Within PBEsol, Na$_2$MgSiO$_4$ in #20 (at the lattice parameters of Na$_2$CdSiO$_4$) is found to have a CBM effective mass of 0.44 m0. Within LAK, TiSi$_3$O$_8$ in #143 (under 1.5 GPa) is found to have a CBM effective mass of 4.11 m0. Within r2SCAN, HfSi$_3$O$_8$ in #156 (at the lattice parameters of GeSi$_3$O$_8$) is found to have a CBM effective mass of 0.69 m0. Within PBE, ordered Ga$_{0.75}$Al$_{0.25}$P$_{0.5}$Sb$_{0.5}$ in #42 (remark: doubtful: the gap is so narrow that the bands may be inverted) is found to have a CBM effective mass of 0.04 m0. Within r2SCAN, SiSn in P63mc is found to have a CBM effective mass of 0.13 m0. Within PBE+D3(BJ), rock salt strontium selenide (uniaxial strain ε = +1.2% along [001]) (remark: doubtful) is found to have a CBM effective mass of 0.39 m0. Within GLLB-SC, ScYAl2O6 in P-3m1 (-3% biaxial strain in the (0001) plane, other dimensions held) is found to have a CBM effective mass of 0.49 m0. Within PBE, NaAg4Br5 in C2/m (+0.8% biaxial strain in the (001) plane) is found to have a CBM effective mass of 0.22 m0.